Computed values

(110) orthorhombic ZnSiAsP surface in I212121, No. 24, ZnSiP2 termination above ZnSiAs2, from the bulk band edges | HSE | IP: 5.7 eV
(01-11) trigonal ScAl2F9 surface in P-3m1, No. 164, half a layer of F termination above F and ScAl2F6 | r²SCAN | outward displacement of the outermost F atoms relative to the slab centre: -0.14 Å
RbNaS in P4/nmm, N on S's site | r2SCAN+rVV10 with HSE06 band edges | photoluminescence linewidth at 300 K for recombination of a valence-band hole with the defect in charge state -1: 0.42 eV
monoclinic PdAu2F8 in P21/c, No. 14, neutral V_F, Wyckoff 4e, x = 0.46, y = 0.73, z = 0.18, fluorine-rich growth conditions | r²SCAN | unrelaxed formation energy E_f: 2.91 eV | change in total magnetic moment: 1 μ_B
monoclinic Cu2HgGeTe2Se2 in C2, No. 5, Fe_Cu, in the growth limit that most favours this defect | r2SCAN+rVV10 with HSE06 band edges (remark: further charges may be stable) | formation energy for E_F in the middle of the band gap: 0.40 eV
M2-phase vanadium(IV) oxide | r2SCAN+U | formation energy from the elements: -2.5 eV/atom [experiment: VO2 (P21/c): formation enthalpy = -172 kcal/mol (298 K)]
rhombohedral CdInAsS in R3m, No. 160, V_S | r2SCAN+rVV10 with HSE06 band edges | transition level (0/2+) above E_v: 0.25 eV | transition level (0/2+) below E_c: 0.66 eV
BaGdAuSe3 in Cmcm, (011) surface, ending in Au over Se | r2SCAN+rVV10 | outward displacement of the outermost Au atoms relative to the slab centre: -0.47 Å
SnS2O6F2 in P21/c, (010) surface, ending in 2 O over S, OF and OF | r2SCAN+rVV10 | E_surf: 0.3 J m⁻²
Pb2CdO2IBr in Cm | r2SCAN+rVV10 | shortest Cd–O distance: 2.16 Å | shortest Pb–O distance: 2.28 Å | shortest Cd–Br distance: 2.86 Å | shortest Cd–I distance: 3.08 Å
orthorhombic SrCuScS3 in Cmcm, No. 63, Cu_Sc | r2SCAN with HSE06 band edges (remark: further charges may be stable) | acceptor level (-/0) above E_v: 0.00 eV | acceptor level (-/0) below E_c: 1.89 eV | double acceptor level (2-/-) above E_v: 0.78 eV | double acceptor level (2-/-) below E_c: 1.11 eV
YMg5Rh6 in Cmmm, (100) surface, ending in YMg5Rh6 over YMg5Rh6 | r²SCAN | E_surf: 1.6 J m⁻²
(100) tetragonal NiPt5 surface in P4/mmm, No. 123, half a layer of NiPt2 termination above 3 Pt | r²SCAN | mean of the two principal surface stresses (tension positive): 3.5 N/m
(100) tetragonal Y4ScRh5 surface in P4/mmm, No. 123, 5 Rh termination above Y4Sc | r²SCAN | work function φ: 4.1 eV
(0001) hexagonal V4Al23 surface in P63/mmc, No. 194, 4 Al termination above 3 Al | r²SCAN | work function φ: 4.4 eV
beta-gallium sesquioxide, C_O–F_O complex | HSE (remark: C_O–F_O(+6) may not be converged; shallow levels aren't counted) | most positive stable net charge: 6 e